Simulation summary

1. Cu diffusion in the Ru bulk: DFT-PBEsol (remark: the same calculation in r2SCAN missed its lab check) Em of the substitutional Cu–Ru vacancy pair 2.18 eV